Simulation summary

[DFT-PBE] indium arsenide (001) surface in Pa-3, cubic, 11.1 Å film: EA = 4.4 eV [expt.: InAs (phase not stated): electron affinity = 4.9 eV (vacuum-cleaved surface)]
[DFT-PBEsol] CrN in I4/mmm, O substituting for N, 1 in 16: net spin magnetization integrated over the cell = 0.436 Bohr magnetons, largest atomic spin magnetic moment = 1.912 Bohr magnetons
[revTPSS] P, Sb substituting for P in a sheet, 12.5% Sb (remark: doubtful): EA = 4.3 eV
[DFT-PBE] dititanium carbide in Fd-3m, cubic, neutral oxygen interstitial (O_i), 24-atom cell, C-rich: E_form = -5.7 eV
[SevenNet-l3i5 (machine-learned potential)] CrCS in Pmn21 (remark: doubtful: it relaxed to a cell whose proportions differ from the given one's by over 8%): GH = 45.14 GPa, VRH Young's modulus = 122.7 GPa, νH = 0.359, longitudinal sound speed in the polycrystalline material = 6.587 km s⁻¹, transverse elastic wave velocity in the polycrystal = 3.089 km s⁻¹, ΘD (elastic) = 462.2 K
[DFT-PBE] ordered MgS0.5Se0.5 (11-20) surface in P3m1, trigonal, 10.4 Å film: surface energy per unit area = 0.5 J m-2
[DFT-PBE] Ta2HfC3 (001) surface in Immm, orthorhombic, 19.2 Å film: surface energy per unit area = 3.6 J m-2
[DFT (LDA)] NaCl-type gallium phosphide (remark: doubtful): DOS near EF (about ±0.4 eV) = 0.491 states/eV per atom
[PBE0@PBE] cesium tin(IV) iodide (111) surface in Fm-3m, cubic, 7.0 Å film: calculated energy gap = 2.2 eV
[DFT-r2SCAN] wurtzite SiGe in P63mc, C substituting for Ge, 1 in 24 (remark: doubtful): substitutional energy = 1.3 eV
[DFT-PBE] ordered Sn0.5Si0.5O2 in P-421m, tetragonal, neutral silicon-site vacancy (VSi), 24-atom cell: average nearest-neighbor outward relaxation at the defect site = 0.148 Å, max. displacement of host atoms = 0.208 Å
[PW91] Zn3CuNi2 (110) surface in P4/mmm, tetragonal, 7.6 Å film (remark: doubtful): DOS near EF (about ±0.2 eV) = 0.370 states/eV per atom